At the PET-MAD-S 1.6 (machine-learned potential) level, V_Sc⁰ in cubic ScN (scandium nitride) (Fm-3m) (32-site supercell, μ_N at the N-rich limit) shows an E_form of 4.32 eV.

According to MACE-MPA-0 (machine-learned potential), V_O⁰ (site 3 of 8) in monoclinic Zr2TiHfSi4O16 (C2) (supercell size: 24 atoms, reference: pure elements) has an E_form of 5.70 eV.

According to r2SCAN meta-GGA, V_Ti⁰ in anatase (titanium dioxide) (30-site supercell, μ_O at the O-rich limit) (remark: doubtful: it includes the strain energy of another functional's geometry) has an E_form of 6.91 eV.

At the DFT (PBEsol) level, V_Ni⁰ (site 2 of 2) in hexagonal Ni4LaNaSi2 (P-6m2) (supercell size: 32 atoms, reference: pure elements) shows an E_form of 0.72 eV.

At the DFT (PBEsol) level, V_P⁰ (next to 2 Al and 2 In) in orthorhombic Al2InP3 (Imm2) (supercell size: 30 atoms, reference: pure elements) shows an E_form of 3.05 eV.

According to r2SCAN meta-GGA, V_La⁰ in hexagonal Rh3LaB2 (P6/mmm) (supercell size: 36 atoms, reference: pure elements) has an E_form of 2.61 eV.

At the DFT-LDA level, V_O⁰ in tetragonal IrO2 (iridium oxide) (P42/mnm) (24-site supercell, μ_Ir at the Ir-rich limit) (remark: doubtful: it includes the strain energy of another functional's geometry) shows an E_form of 2.39 eV.

At the DFT (PBEsol) level, V_Ca⁰ in alpha-calcium fluoride (24-site supercell, μ_Ca at the Ca-rich limit) shows an E_form of 13.96 eV.

According to DFT-LDA, V_P⁰ in trigonal CdMgPI (P3m1) (-1% biaxial epitaxial strain on (0001) (ordered-phase indexing), 36-atom simulation cell, elemental phases as reference) (remark: doubtful: it includes the strain energy of another functional's geometry) has an E_form of 1.59 eV.

At the r2SCAN meta-GGA level, Zr_Ni⁰ in D019 Ni3Zr (P63/mmc) (24-site supercell, μ_Ni at the Ni-rich limit) shows an E_form of 3.95 eV.

At the r2SCAN+SOC level, F_i⁰ in triclinic Ga7As3Sb4 (P1) (supercell size: 28 atoms, reference: pure elements) (remark: doubtful: it includes the strain energy of another functional's geometry) shows an E_form of -2.21 eV.

At the SevenNet-0 (machine-learned potential) level, a neutral Ta interstitial in LaYTa2O8 (P2) (24-atom cell, from the pure elements) shows an E_form of 4.75 eV.

According to DFT (PBEsol), V_S⁰ in a sheet of WSSe (supercell size: 36 atoms, reference: pure elements) has an E_form of 3.28 eV.

At the SevenNet-l3i5 (machine-learned potential) level, Si_Pd⁰ in orthorhombic PdPtSi2 (Pmn21) (supercell size: 32 atoms, reference: pure elements) shows an E_form of 1.97 eV.

At the DFT (PBE) level, V_O⁰ in low cristobalite (silica) (24-site supercell, μ_Si at the Si-rich limit) shows an E_form of 0.85 eV.

According to r2SCAN+D3(BJ), V_Sb⁰ (3-fold site) in rhombohedral Sb2STe2 (R3m) (supercell size: 35 atoms, reference: pure elements) (remark: doubtful: it includes the strain energy of another functional's geometry) has an E_form of 1.27 eV.

At the DFT (PBE) level, V_Zr⁰ in trigonal ZrHfSe2Te2 (P3m1) (supercell size: 24 atoms, reference: pure elements) (remark: doubtful: it includes the strain energy of another functional's geometry) shows an E_form of 4.65 eV.

At the MACE-MPA-0+D3(BJ) (machine-learned potential) level, V_Bi⁰ (site 4 of 4) in triclinic InBi4SbTe9 (P1) (supercell size: 30 atoms, reference: pure elements) shows an E_form of 1.78 eV.

At the DFT (PBE) level, Ni_As⁰ in trigonal NiAs2O6 (P-31m) (supercell size: 27 atoms, reference: pure elements) (remark: doubtful) shows an E_form of 2.40 eV.

At the r2SCAN meta-GGA level, V_La⁰ in trigonal GaLaMg (P31m) (supercell size: 27 atoms, reference: pure elements) shows an E_form of 3.18 eV.

At the DFT-LDA level, In_Ga⁰ (site 3 of 3) in trigonal GaInSb2 (P3m1) (supercell size: 36 atoms, reference: pure elements) shows an E_form of 0.01 eV.

At the PW91 level, V_P⁰ in pyrite-type platinum diphosphide (24-site supercell, μ_Pt at the Pt-rich limit) (remark: doubtful: it includes the strain energy of another functional's geometry) shows an E_form of 2.22 eV.

According to MACE-MPA-0+D3(BJ) (machine-learned potential), Zr_Ti⁰ (site 2 of 2) in trigonal Ti2ZrHfS8 (P3m1) (supercell size: 36 atoms, reference: pure elements) has an E_form of -0.80 eV.

At the RPBE level, N_i⁰ in monoclinic ZrHfH4 (C2/m) (supercell size: 24 atoms, reference: pure elements) (remark: doubtful: it includes the strain energy of another functional's geometry) shows an E_form of 0.25 eV.

According to DFT (PBEsol), Hf_i⁰ in tetragonal ZrHf3O8 (I-42m) (supercell size: 24 atoms, reference: pure elements) (remark: doubtful) has an E_form of 3.08 eV.

At the MACE-MPA-0 (machine-learned potential) level, V_C⁰ in calcite calcium carbonate (R-3c) (supercell size: 40 atoms, reference: pure elements) shows an E_form of 7.02 eV.

According to PET-OMAD-S (machine-learned potential), V_Cu⁰ in tetragonal CuO (cupric oxide) (P42/mmc) (32-site supercell, μ_Cu at the Cu-rich limit) has an E_form of 1.40 eV.

According to DFT (PBE), Ga_In⁰ (site 3 of 5) in trigonal GaIn5P6 (P3m1) (supercell size: 36 atoms, reference: pure elements) has an E_form of -0.29 eV.

According to PET-OMat-S (machine-learned potential), V_N⁰ (site 8 of 8) in trigonal Al5GaIn2N8 (P3m1) (supercell size: 48 atoms, reference: pure elements) has an E_form of 3.68 eV.

At the MACE-MPA-0 (machine-learned potential) level, Co_Ni⁰ in rhombohedral NiCoSi4 (R-3m) (supercell size: 24 atoms, reference: pure elements) shows an E_form of -0.39 eV.

According to SevenNet-l3i5+D3(BJ) (machine-learned potential), V_S⁰ (next to 2 Bi) in monoclinic BiSb3S3Te3 (Cm) (supercell size: 30 atoms, reference: pure elements) has an E_form of 0.94 eV.

At the PBE+D3(BJ) level, V_Te⁰ (3-fold site) in rhombohedral antimony telluride (+3% biaxial (0001) strain, 35-atom supercell, Te-rich conditions) shows an E_form of 1.73 eV.